Simulation summary

the aqueous oxidation of the Si-C bond of SiF3-CH3 (a cluster model of a low-k organosilicate) by H2O2 with F⁻, 3 further explicit waters, etchant at 1 mol/L, its parts already together, multistep oxidation by ωB97M-V/C-PCM//B3LYP-D4 (remark: this method missed its lab check) -> free energy of the pre-reaction complex with respect to the isolated reactants at 25 °C 30.2 kJ mol⁻¹, first transition-state free energy with respect to infinitely separated reactants (silicon–oxygen bond formation and hydrogen transfer, 25 °C) 36.0 kJ mol⁻¹, ΔG of the adduct intermediate with respect to the separate reactants at 25 °C 25.8 kJ mol⁻¹, relative free energy of the product complex (PC) at 25 °C, with the sum of the isolated reactants set to zero -358.9 kJ mol⁻¹
amorphous InGaZnO4 (a-InGaZnO4), Ga atom (neighbours O at 1.91, 1.95, 2.06 and 2.06 Å; H at 1.57 Å; nearest metal Ga at 2.94 Å; 1.57 Å from the defect) at an O vacancy holding one H (charge +1; as H on metal; the missing O was bonded to 2 Ga and 1 Zn; nearest metals Ga at 1.9 Å, Zn at 2.4 Å, Ga at 2.9 Å, Ga at 3.0 Å and In at 3.5 Å) by LAK ΔSCF on r²SCAN geometries (remark: not checked against measurements; a learned potential made the glass; without the cell's charged background, about 0.2 eV higher per unit of positive charge) -> ΔBE(Ga 2p) relative to the Ga mean in the defect-free film -0.31 eV
a stack of amorphous Al2O3 on β-Ga2O3(-201), interface 1 by HISS (remark: one small model of the interface; the same calculation in HSE06 missed its lab check) -> valence band offset (VBM of β-Ga2O3 less that of amorphous Al2O3) -0.74 eV, conduction band offset (CBM of amorphous Al2O3 less that of β-Ga2O3) 1.90 eV
BH3 on O-precovered Mo(110) (8.0 O/nm²), slab area 1.12 × 10⁻¹⁴ cm² per cell by r²SCAN+rVV10//rev-vdW-DF2 (remark: the same calculation in rev-vdW-DF2 missed its lab check on clean surfaces; the layer rearranges into a higher form than its reference, and a lower one may exist) -> adsorption energy E_ads (negative = bound) -2.25 eV, change in adsorption energy relative to the clean surface (positive = weaker binding) 0.94 eV
MoSi2 (I4/mmm), N atoms dispersed at random in the lattice interstices, defect-to-lattice-site ratio 5.8:100 by LDA on PBEsol geometries -> g(EF), electronic density of states per atom at the Fermi level 0.11 states/(eV atom)
Si(100)-(2×1), with one H on each dimer atom, etch step (*O)(*Si)(*SiH)SiH + HCl(g) → (*Si)(*SiH)SiHCl + *OH (HCl breaking the Si-O back bond; O inserted in one of its back bonds), 1.18 nm² cell by transition-state theory on HSE06-D3(BJ)//r²SCAN+rVV10 with a CCSD(T) cluster correction (remark: r2SCAN+rVV10 missed its lab check on barriers) -> log₁₀ of the barrier-crossing rate (s⁻¹ per free site) from the gas phase at 25 °C and 1 Torr -14.3, log₁₀ of the barrier-crossing rate (s⁻¹ per free site) from the gas phase at 250 °C and 1 Torr -7.1, log₁₀ of the barrier-crossing rate (s⁻¹ per free site) from the gas phase at 600 °C and 1 Torr -3.2, log10 of the elementary-step rate constant in s⁻¹ from the adsorbed state at T = 25 °C -9.2, log10 of the elementary-step rate constant in s⁻¹ from the adsorbed state at T = 250 °C -0.2, log10 of the elementary-step rate constant in s⁻¹ from the adsorbed state at T = 600 °C 4.6
gas-phase dissociative ionization e⁻ + InMe2(CH2Ph) → InMe2 + CH2Ph⁺ + 2 e⁻ by B2GP-PLYP-D3(BJ)//ωB97X-D3(BJ) (remark: not checked against measurements) -> thermochemical threshold at 0 K 9.40 eV
the aqueous equilibrium [Zn(C2HO4)(H2O)4]⁺ ⇌ [Zn(C2O4)(H2O)4] + H⁺, ligand, in any protonation state: oxalate by ωB97M-V/SMD//B3LYP-D4 with 12 explicit outer waters (remark: this method missed its lab check; the method's mean absolute error on like measurements is 1.6 log units) -> pK_a at 25 °C 0.2, standard reaction free energy ΔG° at 25 °C 1.2 kJ mol⁻¹
germanium-doped Hf0.5Zr0.5O2 in the polar Pca2_1 phase, Ge on 6.25% of cation sites, Hf15Zr15Ge2O64 SQS (one configuration), (111) film strained biaxially by +1%, collective polarization reversal with role reversal of polar and spacer layers by r²SCAN (remark: not checked against measurements) -> E_reversed − E_initial (dopants fixed in place) 0.3 meV per formula unit, spontaneous polarization Ps (half the switched charge along c) 38.2 μC/cm²
amorphous HfO2 film surface with an areal OH density of 6.7/nm², inhibitor layer of hexanethiol (bound by HexSH + OH* → C6H13S* + H2O), 1.19 nm² of surface per supercell by r²SCAN+rVV10 (remark: this method missed its lab check on layers' densities and losses; one patch of a glass that a learned potential made) -> reaction energy per added molecule from 0 to 0.8 per nm² -0.38 eV, reaction energy per added molecule from 0.8 to 1.7 per nm² -0.33 eV, reaction energy per added molecule from 1.7 to 2.5 per nm² 0.13 eV, reaction energy per added molecule from 2.5 to 3.3 per nm² -0.09 eV
the reaction Ti(N(CH3)2)2(NH2)* → Ti(HN(CH3)2)(N(CH3)2)(NH)* on N/Ti-terminated TiN(100) by optB88-vdW//rev-vdW-DF2 (remark: the same calculation in rev-vdW-DF2 missed its lab check) -> transition-state energy relative to the adsorbed reactant 1.49 eV
halfway point of 1/6[11-2] slip on the (111) plane in random fcc Ag0.917Sn0.083, no segregation by r²SCAN (remark: not checked against measurements) -> generalised stacking-fault energy (GSFE) 83.8 mJ/m²